compound  symmetry  system  method  result
Pb4GeSTe4  I4mm, #107  -  PBEsol  computed smallest direct gap 0.324 eV
NbIr3Ga2  P4/mmm, #123  at 5 GPa  optB88-vdW  volume 15 Å³ per atom
Zr2Ti2Ag  Cmmm  -  SOGGA  density of states within about 0.2 eV of the Fermi level 1.072 states/eV per atom
CuInSnTe4  Imma, #74  -  PBEsol  energy of formation -0.1 eV per atom
WV2CN2  I4/mmm, #139  -  PBEsol  energy of formation -0.7 eV per atom
MnNi2Al4  R-3m, #166  -  HSE06  computed band gap 0.0 eV
Co3NiGe4  C2/m, #12  -  PBEsol  density of states within about 0.2 eV of the Fermi level 0.540 states/eV per atom; shear modulus (Hill average) 86.51 GPa; Young's modulus (Hill average) 221.5 GPa; Poisson's ratio (Hill average) 0.280; longitudinal speed of sound in a polycrystal 5.783 km/s; transverse speed of sound in a polycrystal 3.196 km/s
PrScSb  I4/mmm, #139  -  r2SCAN+SOC  density of states within about 0.2 eV of the Fermi level 1.177 states/eV per atom; largest spin moment on one atom 2.308 μB; largest orbital moment on one atom, in size 0.473 μB
chromium disulfide  Pa-3, #205  -  HSE06  net moment 0.7 μB per atom
WAlS4  C2/m, #12  -  PET-MAD-S 1.6 (machine-learned potential)  bulk modulus 58 GPa
AuGaSe2  C2/m  on the lattice of AuAlSe2  HSE06  computed smallest direct gap 1.276 eV
Mo4TiSSe9  P3m1, #156  -  r2SCAN+rVV10  lowest optical phonon at the zone centre (negative if imaginary) 14.69 cm⁻¹